Computed values

formula; case; method; C-Cl distance (bond that the reaction forms) [Å]; C-Cl Mayer bond order (bond that the reaction forms)
intermediate of the gas-phase reaction WCl5 + Si(OCH3)(OSiH3)3 → W(OSi(OSiH3)3)Cl4 + CH3Cl; "doublet, whose only reacting bonds are the old W-Cl and the new W-O; second reactant: a molecular model of a methoxy group; surface modeled: silica"; ωB97X-D3(BJ); 3.65; 0.00